DFT results

Compound  Space group  Theory  Result
Cs3TlW2S8 (cesium thallium tungsten sulfide)  P-3m1  r2SCAN+rVV10  electron effective mass in the ab plane 1.2 m0; effective mass of electrons along the crystallographic c axis 2.1 m0
Ca1 Po4 Sc2  P2/m  r2SCAN+rVV10  electron effective mass along b 0.29 m0; m_e* along [101] 0.37 m0; effective electron mass at 2° to the [10−1] direction 4.0 m0
Sr8Bi5Cl  I-4  r2SCAN+rVV10  electron effective mass in the ab plane 0.19 m0; effective mass of electrons along the crystallographic c axis 0.12 m0
MgZn2Te3 (magnesium zinc telluride)  Cc  r2SCAN+rVV10  effective electron mass at 8° to the [101] direction 0.15 m0; effective mass of electrons in the plane perpendicular to that direction 0.16 m0
RbNaZn2Sb2 (rubidium sodium zinc antimonide)  P-3m1  r2SCAN+rVV10  electron effective mass in the ab plane 0.063 m0; effective mass of electrons along the crystallographic c axis 19 m0
Ba2La2Se5  Cmce  r2SCAN+rVV10  effective mass of electrons along the crystallographic c axis 0.59 m0; electron effective mass along b 0.66 m0; electron mass parallel to the a-axis 5.8 m0
Cu1 H2 Na5 O4  Pnma  DFT-r2SCAN  effective mass of electrons along the crystallographic c axis 0.76 m0; electron mass parallel to the a-axis 0.88 m0; electron effective mass along b 0.98 m0
K3Y2TiS6 (potassium yttrium titanium sulfide)  C2/m  DFT-r2SCAN  electron mass parallel to the a-axis 1.1 m0; electron effective mass along b 2.9 m0; conduction-band effective mass normal to the (001) plane 10 m0
LaTeF  P63/mmc  DFT-r2SCAN  electron effective mass in the ab plane 0.42 m0; effective mass of electrons along the crystallographic c axis 0.31 m0
Li3Ba2TaN4 (lithium barium tantalum nitride)  C2/c  DFT-r2SCAN  effective electron mass at 3° to the [10−1] direction 0.92 m0; electron effective mass along b 1.1 m0; effective electron mass at 5° to the [101] direction 2.1 m0
Ag1 Ba1 F1 Po1  P4/nmm  r2SCAN+rVV10  electron effective mass in the ab plane 0.20 m0; effective mass of electrons along the crystallographic c axis 0.33 m0
B1 Ba2 Br17 Zr6  I4/m  r2SCAN+rVV10  electron effective mass in the ab plane 2.0 m0; effective mass of electrons along the crystallographic c axis 8.9 m0
Rb3LiCe2O6 (rubidium lithium cerium oxide)  C2/m  DFT-r2SCAN  electron mass parallel to the a-axis 16 m0; electron effective mass along b 16 m0
C14H18F6N2O2  P-1  r2SCAN+rVV10  effective electron mass at 8° to the [01−1] direction 4.0 m0; effective electron mass at 21° to the [111] direction 18 m0; electron effective mass along a direction 4° from [100] 46 m0
FrAlH4 (francium aluminum hydride)  I4_1/amd  DFT-r2SCAN  electron effective mass in the ab plane 0.51 m0; effective mass of electrons along the crystallographic c axis 1.3 m0
jamesonite Pb4FeSb6S14  -  DFT-r2SCAN  electron mass parallel to the a-axis 0.26 m0; electron effective mass along b 2.5 m0; conduction-band effective mass normal to the (001) plane 8.7 m0